DFT results

According to HSE12s, trigonal Ba3SrFe2Se9 in No. 156 (at 1.5 GPa) (remark: not the ground state) has a density of states within about 0.4 eV of the Fermi level of 0.321 states/eV per atom, a spin polarisation near the Fermi level of -1.82 % and a largest spin moment on one atom of 3.885 μB.

At the OFR2 level, monoclinic AgAlTe2 in No. 8 shows a density of states within about 0.4 eV of the Fermi level of 0.167 states/eV per atom.

At the HSE06+D3(BJ) level, triclinic C7H5Br2NO2 in No. 2 (remark: doubtful) shows a mean electron mass of 5.02 electron masses.

At the r²SCAN level, monoclinic Zn2Ge3 in No. 12 (on the lattice of Mg2Ge3) shows a calculated band gap of 0.00 eV.